- tetragonal InS [I4/mmm, No. 139]: WC calculated bandgap 0.00 eV [experiment: InS (orthorhombic, Pnnm): band gap = 1.9 eV]